First-principles data

With LAK on r²SCAN geometries, we obtain for an In atom (bonded to 5 O; 2.81 Å from the defect) at interstitial H (charge +1; as a hydroxyl; nearest metals Zn at 2.4 Å, In at 2.4 Å, In at 2.7 Å, In at 2.8 Å and In at 3.0 Å) in amorphous In-Ga-Zn-O (In:Ga:Zn = 4:2:3) (remark: such values missed their lab check, which had only other elements; a learned potential made the glass) a nuclear quadrupole interaction constant C_Q(¹¹⁵In) of -245 MHz.
Calculations on an In atom (with a share of the trapped electrons; neighbours O at 2.22, 2.30, 2.31 and 2.42 Å; nearest metal Ga at 2.57 Å; 2.07 Å from the defect) at an O vacancy holding one H (charge -1; as H on metal; the missing O was bonded to 2 In, 1 Ga and 1 Zn; nearest metals Ga at 1.9 Å, Zn at 1.9 Å, In at 2.1 Å, In at 2.3 Å and In at 3.7 Å) in amorphous In-Ga-Zn-O (In:Ga:Zn = 3:1:2) with LAK on r²SCAN geometries (remark: such values missed their lab check, which had only other elements; a learned potential made the glass; metals trap two of the electrons, and in HSE06 such forms are almost never as stable as charge +1) yield a nuclear quadrupole interaction constant C_Q(¹¹⁵In) of -311 MHz and a quadrupolar asymmetry parameter ηQ of 0.35.
With DFT-r2SCAN, we obtain for an In atom (bonded to 5 O at 2.06 to 2.51 Å) in amorphous phase of InGaZnO4 (3 K/ps quench) (no defects, quench #3) (remark: such values missed their lab check, which had only other elements; a learned potential made the glass) a nuclear quadrupole interaction constant C_Q(¹¹⁵In) of 175 MHz and a quadrupolar asymmetry parameter ηQ of 0.30.
Calculations on an In atom (bonded to 6 O at 2.17 to 2.28 Å) in amorphous In-Ga-Zn oxide (In:Ga:Zn = 10:1:1) (defect-free, quenched sample 2) with DFT-r2SCAN (remark: such values missed their lab check, which had only other elements; a learned potential made the glass) yield a nuclear quadrupole interaction constant C_Q(¹¹⁵In) of -140 MHz and a quadrupolar asymmetry parameter ηQ of 0.68.
With LAK on r²SCAN geometries, we obtain for an In atom (bonded to 5 O; 3.65 Å from the defect) at an O vacancy holding one H (charge +1; as H on metal; the missing O was bonded to 3 In; nearest metals In at 2.3 Å, In at 2.7 Å, In at 2.8 Å, In at 2.8 Å and In at 3.6 Å) in In2O3 in the amorphous phase (remark: such values missed their lab check, which had only other elements; a learned potential made the glass) a nuclear quadrupole interaction constant C_Q(¹¹⁵In) of 183 MHz.
Calculations on an In atom (bonded to 5 O at 2.07 to 2.20 Å) in amorphous In-Zn oxide (In:Zn = 1:3) (defect-free, quenched sample 1) with DFT-r2SCAN (remark: such values missed their lab check, which had only other elements; a learned potential made the glass) yield a nuclear quadrupole interaction constant C_Q(¹¹⁵In) of 179 MHz and a quadrupolar asymmetry parameter ηQ of 0.87.
With HSE06 on r²SCAN geometries, we obtain for an In atom (bonded to 6 O; to 5 O without the defect; 3.04 Å from the defect) at an O vacancy holding two H (charge +2; as one H on metal and a hydroxyl; the missing O was bonded to 1 In and 2 Ga; nearest metals In at 1.8 Å, Ga at 1.8 Å, Ga at 2.7 Å, Ga at 2.9 Å and Ga at 3.5 Å) in amorphous oxide of In and Ga in the atomic ratio 3:1 (remark: such values missed their lab check, which had only other elements; a learned potential made the glass; the sign means little, as η is near 1) a nuclear quadrupole interaction constant C_Q(¹¹⁵In) of 196 MHz.
With DFT-r2SCAN, we obtain for an In atom (with a share of the trapped electrons; neighbours O at 2.12, 2.14, 2.23 and 2.33 Å; nearest metal Zn at 2.57 Å; 2.33 Å from the defect) at interstitial H (charge -1; as a hydroxyl; nearest metals In at 2.3 Å, Zn at 2.4 Å, In at 2.6 Å, In at 2.7 Å and In at 3.4 Å) in amorphous In-Ga-Zn-O (In:Ga:Zn = 4:1:1) (remark: such values missed their lab check, which had only other elements; a learned potential made the glass; it may ionize in a larger cell; metals trap two of the electrons, and in HSE06 such forms are almost never as stable as charge +1; includes a lasting rearrangement of the glass) a nuclear quadrupole interaction constant C_Q(¹¹⁵In) of -211 MHz and a quadrupolar asymmetry parameter ηQ of 0.74.